Computed values

Task: estimate the DFT (PBEsol) result for Li2BaSiSTeSe2 in Cm.
Answer: electron effective mass 0.39 m_e

Q: What does HSE06 hybrid DFT give for CuAg2InTiSe4 in P-42m?
A: The electron effective mass is 0.79 m_e.

Task: estimate the GLLB-SC result for orthorhombic Cd6Se4TeS in #21.
Answer: electron effective mass 0.10 m_e

Q: What does r2SCAN meta-GGA give for orthorhombic GaAlZn4Ag2Se8 in #38?
A: The electron effective mass is 0.13 m_e.

Q: What does DFT (PBEsol) give for orthorhombic Li2KSb in #59?
A: The electron effective mass is 0.25 m_e.

Q: What does optB88-vdW give for hexagonal Ta3TeI7 in #186?
A: The electron effective mass is 0.92 m_e.

Task: estimate the optPBE-vdW result for tetragonal SnGeSi4 in #119.
Answer: electron effective mass 0.29 m_e

Task: estimate the DFT-LDA result for orthorhombic ordered AlP0.6Sb0.4 in #44 (remark: doubtful).
Answer: electron effective mass 0.34 m_e

Task: estimate the LAK result for orthorhombic ordered SrSe0.25Te0.75 in #65 (remark: doubtful).
Answer: electron effective mass 0.38 m_e

Task: estimate the DFT (PBEsol) result for Cu2SiSSe2 in Cmc21.
Answer: electron effective mass 0.13 m_e

Q: What does r²SCAN+D3(BJ) give for a 2D slab of monoclinic CdPSe2S in #12 (1 ML)?
A: The electron effective mass is 0.23 m_e.

Task: estimate the BEEF-vdW result for monoclinic ordered AlP0.4As0.6 in #5 (remark: doubtful).
Answer: electron effective mass 0.33 m_e

Q: What does DFT (PBEsol) give for monoclinic Bi4Au3AgCs8 in #12?
A: The electron effective mass is 0.21 m_e.

Q: What does r²SCAN+D3(BJ) give for monoclinic Sn3S4Se2 in #12 (remark: doubtful)?
A: The electron effective mass is 0.40 m_e.

Task: estimate the DFT (PBEsol) result for YBiC3N6 in R3c.
Answer: electron effective mass 1.15 m_e

Task: estimate the r²SCAN+D3(BJ) result for a 2D slab of monoclinic Bi2Sb2S3Te3 in #6 (1 ML).
Answer: electron effective mass 0.17 m_e

Task: estimate the r²SCAN+D4 result for hexagonal Tl3OAt in #194.
Answer: electron effective mass 0.23 m_e

Task: estimate the rVV10 result for a sheet of Ga2Te5 in Cmc21 (2 layers).
Answer: electron effective mass 0.23 m_e

Task: estimate the DFT (PBEsol) result for tetragonal VNbO5 in #129 (remark: doubtful).
Answer: electron effective mass 0.93 m_e

Task: estimate the r2SCAN meta-GGA result for triclinic SrGe2O5 in #2.
Answer: electron effective mass 0.34 m_e

Task: estimate the HSE06 hybrid DFT result for monoclinic Sn2SiSeS3 in #8.
Answer: electron effective mass 0.58 m_e

Q: What does r2SCAN meta-GGA give for Mg4CdHg5Te10 in C2?
A: The electron effective mass is 0.09 m_e.

Q: What does r²SCAN+D3(BJ) give for a 2D slab of trigonal SnO2 in #164 (2-layer slab)?
A: The electron effective mass is 0.31 m_e.

Q: What does DFT-LDA give for hexagonal PbFrCO3F in #187?
A: The electron effective mass is 0.50 m_e.

Task: estimate the rVV10 result for rhombohedral PdNa2Cl6 in #148.
Answer: electron effective mass 1.98 m_e

Q: What does HSE06 hybrid DFT give for a 2D slab of rhombohedral GeBi2S4 in #166 (1 ML)?
A: The electron effective mass is 0.16 m_e.

Task: estimate the r²SCAN+D3(BJ) result for K4In4AsP3 in P1 (remark: doubtful).
Answer: electron effective mass 0.39 m_e

Q: What does DFT (PBEsol) give for tetragonal HgLiFrSe2 in #119?
A: The electron effective mass is 0.11 m_e.

Q: What does HSE06 hybrid DFT give for monoclinic BaSeAsPO8 in #8?
A: The electron effective mass is 0.82 m_e.

Task: estimate the HSE06 hybrid DFT result for triclinic Ga2MgS2Se2 in #1.
Answer: electron effective mass 0.24 m_e

Task: estimate the r2SCAN meta-GGA result for trigonal ThNa2P2 in #164.
Answer: electron effective mass 0.66 m_e

Q: What does HSE06 hybrid DFT give for monoclinic SnZnNa2SSe3 in #8?
A: The electron effective mass is 0.21 m_e.